DFT results

r2SCAN meta-GGA run on CdZn2HgS4 [I-4] finished: energy of formation = -0.73 eV per atom
optB88-vdW run on CsKNaYCl6 [F-43m, cubic] finished: energy of formation = -2.41 eV per atom
r2SCAN meta-GGA run on Rb2TiBr4I2 [C2/m, monoclinic] finished: energy of formation = -1.70 eV per atom
PET-OMAD-S+D3(BJ) (machine-learned potential) run on KSrSb [P4/nmm] finished: energy of formation = -0.75 eV per atom
PET-OMat-S (machine-learned potential) run on C2Cl4N3As [Cmcm, orthorhombic] (remark: doubtful: it includes the strain energy of another functional's geometry) finished: energy of formation = -0.12 eV per atom
r2SCAN meta-GGA run on silver iridium bromide (Ag2IrBr6) [Fm-3m, cubic] finished: energy of formation = -0.29 eV per atom
MS2 run on ordered In1.5Ga0.5NAs [Cm, monoclinic] (remark: doubtful: it includes the strain energy of another functional's geometry) finished: energy of formation = -0.03 eV per atom
RPA@r2SCAN run on intermetallic NbRu [P4/nmm, tetragonal] finished: energy of formation = -0.09 eV per atom